Computed values

MACE-MPA-0 (machine-learned potential) predicts that Nb4Rh4SbP3 [P-43m] has a G_Hill of 14.45 GPa, an E_VRH of 42.19 GPa, a C11 of 208.1 GPa, a C12 of 160.7 GPa, a C44 of 10.26 GPa and a Poisson's ratio from the Hill-averaged bulk and shear moduli of 0.460.
MACE-MPA-0 (machine-learned potential) predicts that Zr3Sc3Ru2Rh4 [I4/mmm] has a G_Hill of 59.14 GPa, an E_VRH of 157.2 GPa, a C11 of 234.9 GPa, a C12 of 117.9 GPa, a C13 of 109.6 GPa and a C33 of 234.7 GPa.
DFT-PBEsol predicts that InGa3As2Sb2 [Amm2] has a G_Hill of 29.82 GPa, an E_VRH of 75.80 GPa, a Poisson's ratio from the Hill-averaged bulk and shear moduli of 0.271, a HV (empirical estimate) of 4.502 GPa, a longitudinal acoustic velocity (polycrystalline average) of 4.147 km s⁻¹ and a transverse wave speed cT in a polycrystalline solid of 2.324 km s⁻¹.
MACE-MPA-0+D3(BJ) (machine-learned potential) gives GaAlSe3 [Cmc21] a G_Hill of 19.74 GPa, an E_VRH of 49.85 GPa and a Poisson's ratio from the Hill-averaged bulk and shear moduli of 0.262.
PET-MAD-S 1.6 (machine-learned potential) predicts that InAl2NSb2 [Imm2] has a G_Hill of 34.29 GPa, an E_VRH of 87.66 GPa, a Poisson's ratio from the Hill-averaged bulk and shear moduli of 0.278, a longitudinal acoustic velocity (polycrystalline average) of 4.696 km s⁻¹, a transverse wave speed cT in a polycrystalline solid of 2.603 km s⁻¹ and a Debye temperature (elastic) of 302.2 K.
SevenNet-l3i5 (machine-learned potential) predicts that MgPb3S4 [C2/m] has a G_Hill of 26.65 GPa, an E_VRH of 68.24 GPa, a Poisson's ratio from the Hill-averaged bulk and shear moduli of 0.280, a longitudinal acoustic velocity (polycrystalline average) of 3.679 km s⁻¹, a transverse wave speed cT in a polycrystalline solid of 2.034 km s⁻¹ and a Debye temperature (elastic) of 230.9 K.
In experiments on LiH (Fm-3m), the shear modulus is 35.9 GPa (polycrystal, 298 K, 6Li isotope, ultrasound), the Young's modulus is 78.1 GPa (polycrystal, 298 K, 6Li isotope, ultrasound), the C11 is 67.5 GPa (NaCl type, single crystal, 298 K, 7Li isotope, ultrasonic), the C12 is 14.93 GPa (B1, single crystal, 298 K) and the C44 is 46.2 GPa (NaCl type, single crystal, 298 K, 7Li isotope, ultrasonic). DFT-PBEsol predicts that B1 lithium hydride has a G_Hill of 45.33 GPa, an E_VRH of 97.06 GPa, a C11 of 92.06 GPa, a C12 of 10.42 GPa, a C44 of 48.57 GPa and a highest zone-center phonon frequency of the computed cell of 1058 1/cm.
DFT (LDA) predicts that In3Ga5Sb8 [I-4m2] has a G_Hill of 26.44 GPa, an E_VRH of 67.64 GPa, a highest zone-center phonon frequency of the computed cell of 210.8 1/cm, a mixing energy relative to InSb and GaSb in the F-43m structure of 17.45 meV/atom, a Poisson's ratio from the Hill-averaged bulk and shear moduli of 0.279 and a HV (empirical estimate) of 3.992 GPa.